DFT results

formula, symmetry, case, method, remark, result
orthorhombic ORbTeY, Pmm2, -, DFT (PBE), doubtful: it includes the strain energy of another functional's geometry, formation energy -1.76 eV per atom
SnSiO4, Fmmm, at 6 GPa, DFT (PBE), -, volume 22.0 Å³ per atom
PtTa4C4Sn, P3m1, -, DFT (PBEsol), -, volume 15.6 Å³ per atom
HfZrTi2S8, Cmm2, -, r2SCAN meta-GGA, -, hole mass (harmonic mean over directions) 0.320 m_e
rhombohedral Al2Cu5Rh, R-3m, -, r2SCAN meta-GGA, -, volume 12.4 Å³ per atom
tetragonal ordered PbHf0.5Ti0.5O3, P4/mmm, -, r²SCAN+rVV10, -, calculated smallest direct gap 2.000 eV
B19 IrW, Pmma, -, LAK, -, density of states within about 0.2 eV of the Fermi level 0.576 states/eV per atom; mean Fermi velocity 5.960 10⁵ m/s
trigonal Al2InSb3, P3m1, -, GW (G0W0 from LDA), -, calculated smallest direct gap 1.066 eV